CCHCHCHCHC adsorbed on Ir(111) already carrying 5.8 O adatoms per square nanometre (slab cell with a surface area of 1.03 nm²) was studied in optB88-vdW//rev-vdW-DF2 (remark: the same calculation in rev-vdW-DF2 missed its lab check on clean surfaces), where its formation energy (against CH4(g) and H2(g)) equals 6.48 eV and its change in adsorption energy from the clean surface (positive if weaker) equals 0.95 eV.